| compound | space group | case | functional | remark | calculated band gap [eV] |
|---|---|---|---|---|---|
| BaZnCdGa$_2$ intermetallic | Imm2 | lattice fixed to that of BaZnInGa$_2$ | HSE12s | - | 0.00 |
| Sc$_8$ZrN$_6$ (scandium zirconium nitride) | R$\bar{3}$ | at 3 GPa | HSE12s | - | 0.00 |
| As1 Cs1 Na2 Se4 | I$\bar{4}$2m | lattice fixed to that of CsNa$_2$SbSe$_4$ | SCAN+rVV10 | - | 1.59 |
| CsRbMgPb intermetallic | Ama2 | - | SCAN+rVV10 | doubtful: the gap is so narrow that the bands may be crossed or inverted | 0.03 |
| Ag3BiO4 | Amm2 | - | r²SCAN | - | 0.00 |
| PuGe (plutonium germanide) | Pnma | (100) biaxial strain, ε = +0.5% | HSE12 | - | 0.00 |
| InBi intermetallic | P$\bar{6}$m2 | - | LDA | - | 0.00 |
| C6H6N2O4S | Cc | at 3 GPa | HSE06+D3 | - | 3.62 |
| Se1 Si1 Ti1 | P4/nmm | - | AM05 | - | 0.00 |
| La$_2$Pt$_2$O$_7$ (lanthanum platinum oxide) | Fd$\bar{3}$m | - | HISS | - | 3.47 |
| ZrTi$_3$B$_2$ (zirconium titanium boride) | P$\bar{1}$ | - | vdW-DF-cx | - | 0.00 |
| Ir$_3$Au intermetallic | I4/mmm | - | OFR2 | - | 0.00 |
| V$_5$Fe intermetallic | Cmmm | - | PBEsol+DMFT | - | 0.00 |
| VW2Se4Te2 | P3m1 | on the lattice of TaW2Se4Te2 | rVV10 | - | 0.00 |
| Ti$_6$PtIn intermetallic | Pm$\bar{3}$ | - | PBEsol+DMFT | - | 0.00 |
| Al5 As1 N3 P1 | R3m | at 5 GPa | HSE06 | - | 0.00 |